Computed values

KZn4(BO3)3 in P2/c, monoclinic (structure relaxed at the r²SCAN level) was studied in mTASK, where its theoretical smallest direct gap equals 5.25 eV.

When Dy2S3 (Pnma) is measured, the band gap is 1.77 eV (orthorhombic). Within B3LYP, α-Dy2S3 (structure relaxed at the r²SCAN level) (remark: 4f levels left out) is found to have a theoretical E_gap of 1.98 eV.

Experimentally, LaAl2 (Fd-3m) has a formation enthalpy of -151 kJ/mol (cubic, 298 K). cubic Laves phase LaAl2 in Fd-3m was studied in r2SCAN+D3, where its E_f equals -0.54 eV per atom.

Within HISS, SmBiW2O9 in Pnma (on the r2SCAN structure) (remark: 4f levels left out) is found to have a theoretical smallest direct gap of 5.16 eV.